Calculated properties

CuPdO$_2$ (space group Pmmm, #47) by RPBE (remark: on (101)) → potential of zero charge (RPBE) 0.42 V, EDL capacitance calculated with the RPBE functional 14.4 μF/cm²
NiAl3 (space group Pnma) by RPBE (remark: on (011)) → potential of zero charge (RPBE) -0.41 V, EDL capacitance calculated with the RPBE functional 21.2 μF/cm²
Cu$_4$SeS$_3$ (space group P4mm, #99) by RPBE (remark: on (101)) → potential of zero charge (RPBE) 0.49 V, EDL capacitance calculated with the RPBE functional 13.8 μF/cm²
CoZn (space group P4/mmm, #123) by RPBE (remark: on (101)) → potential of zero charge (RPBE) -0.21 V, EDL capacitance calculated with the RPBE functional 16.5 μF/cm²
SnTaS$_3$ (space group P1, #1) by RPBE (remark: on (001)) → potential of zero charge (RPBE) 0.55 V, EDL capacitance calculated with the RPBE functional 12.2 μF/cm²
BiSnTe$_3$ (space group R3m, #160) by RPBE (remark: on (0001)) → potential of zero charge (RPBE) 0.15 V, EDL capacitance calculated with the RPBE functional 13.2 μF/cm²
LiBi2Te4 (space group R-3m) by RPBE (remark: on (0001)) → potential of zero charge (RPBE) 0.56 V, EDL capacitance calculated with the RPBE functional 13.7 μF/cm²
Sn$_5$As$_6$ (space group P$\bar{3}$m1, #164) by RPBE (remark: on (0001)) → potential of zero charge (RPBE) -0.31 V, EDL capacitance calculated with the RPBE functional 11.5 μF/cm²
Y5CdSi6Te18 (space group P321) by RPBE (remark: on (0001)) → potential of zero charge (RPBE) 0.74 V, EDL capacitance calculated with the RPBE functional 11.5 μF/cm²
CuTe (space group P$\bar{3}$m1, #164) by RPBE (remark: on (01−16)) → potential of zero charge (RPBE) 0.16 V, EDL capacitance calculated with the RPBE functional 14.9 μF/cm²
Pd$_{15}$S$_2$ (space group R$\bar{3}$, #148) by RPBE (remark: on (20−25)) → potential of zero charge (RPBE) 0.18 V, EDL capacitance calculated with the RPBE functional 14.9 μF/cm²
Pd5S (space group I4/m) by RPBE (remark: on (001)) → potential of zero charge (RPBE) -0.01 V, EDL capacitance calculated with the RPBE functional 14.0 μF/cm²
PbBiTe$_3$ (space group R3m, #160) by RPBE (remark: on (0001)) → potential of zero charge (RPBE) 0.54 V, EDL capacitance calculated with the RPBE functional 13.8 μF/cm²
Pd$_2$Cd$_3$ (space group P2/m, #10) by RPBE (remark: on (100)) → potential of zero charge (RPBE) -0.91 V, EDL capacitance calculated with the RPBE functional 19.5 μF/cm²
PbY$_3$Bi$_4$Te$_{12}$ (space group R3m, #160) by RPBE (remark: on (0001)) → potential of zero charge (RPBE) 0.72 V, EDL capacitance calculated with the RPBE functional 13.0 μF/cm²
Cs$_2$Pt$_4$Ge$_3$Si (space group Amm2, #38) by RPBE (remark: on (001)) → potential of zero charge (RPBE) -2.57 V, EDL capacitance calculated with the RPBE functional 11.2 μF/cm²